Crystal  Case  Theory  Remark  E_seg relative to a substitutional site in bulk Al (negative if bound) [eV]
gallium impurity at the CSL Σ5 (210)[001] symmetric tilt boundary in fcc aluminum  most stable interstitial segregation site, A = 0.89 nm² per solute atom  r²SCAN  this method missed its lab check  -0.04